First-principles data

vdW-DF2 predicts that orthorhombic Y6Au5Sn (Cmmm) (remark: doubtful: it includes the strain energy of another functional's geometry) has a heat of formation of -0.8 eV per atom.
PET-MAD-S 1.6 (machine-learned potential) predicts that SnPt2STe3Se2 (Cm) (remark: doubtful: it includes the strain energy of another functional's geometry) has a heat of formation of -0.3 eV per atom.
PBEsol gives orthorhombic Ba6Au3AsP2 (Immm) a heat of formation of -0.9 eV per atom.
MACE-MPA-0 (machine-learned potential) gives tetragonal K2MnCl4Br2 (I4/mmm) a heat of formation of -1.5 eV per atom.
PBEsol predicts that orthorhombic Ga12Sn3Sb6TeS2 (Fmm2) has a heat of formation of -0.1 eV per atom.
r²SCAN predicts that rhombohedral Ag5Cu2 (R-3m) has a heat of formation of 0.1 eV per atom.
r2SCAN+rVV10 predicts that Y2Co2Ga (C2/c) has a heat of formation of -0.3 eV per atom.
HSE06 predicts that Cd2SeTe (Pmc21) has a heat of formation of -0.7 eV per atom.
HSE06 predicts that tetragonal WPd9Zn2 (P4/mmm) has a heat of formation of -0.4 eV per atom.
PET-OMat-S (machine-learned potential) gives monoclinic MnCr3Al4B4 (Cm) a heat of formation of -0.4 eV per atom.
SevenNet-0 (machine-learned potential) predicts that orthorhombic Mn6Co5Ni (Immm) has a heat of formation of 0.0 eV per atom.
r2SCAN+D3(BJ) gives Zr2Sn2SSe7 (P3m1) a heat of formation of -1.0 eV per atom.
PBEsol predicts that monoclinic CdMgZnS3 (Pm) has a heat of formation of -0.9 eV per atom.
PBEsol predicts that monoclinic In2SnSe3 (P2_1/m) has a heat of formation of -0.4 eV per atom.
SevenNet-0 (machine-learned potential) gives IrPt2AgO6 (R3) a heat of formation of -0.4 eV per atom.
SevenNet-l3i5 (machine-learned potential) gives orthorhombic Ni4GeSi3 (Pmn2_1) a heat of formation of -0.5 eV per atom.